Calculated properties

formula  symmetry  functional  remark  result  expt.
Pd₃Te₂  R32, No. 155  r²SCAN  -  formation energy -0.4 eV per atom  -
Zr₃Ru₃SiP₂  P6̄2m, No. 189  r²SCAN  -  volume 15 Å³ per atom  -
Ce₄AlSi₃O₁₆  P4̄m2, No. 115  r²SCAN  the magnetic order is undecided  largest atomic moment 0.10 μB; magnetisation 0.04 T; size of the spin polarisation at Fermi level 61 %; lead of parallel spins over the best other order 2 meV per magnetic atom  -
breithauptite (NiSb)  P6₃/mmc, No. 194  PBEsol  -  formation energy -0.3 eV per atom  formation enthalpy -20 kcal/mol (298 K)